* Nb in place of one Ni atom 2.0 Å below the ferromagnetic Ni(111) surface: rev-vdW-DF2 (remark: this method missed its lab check on pure metals) substitution energy (Nb taken from solid Nb, Ni returned to ferromagnetic solid Ni) -1.06 eV, segregation energy (from the like site 4.0 Å deep, negative if this site is favored) -0.31 eV
* TaCl5 adsorbed on GaN(0001), with OH on three in four of the top Ga atoms and H2O on the rest, coverage 0.95 per nm², intact: ωB97M-V//r2SCAN+rVV10 (remark: not checked against measurements; the slab has an unscreened polarization field; the surface is metastable, as it has a lower form; a bond of the surface opens) adsorption energy (negative if bound) -1.83 eV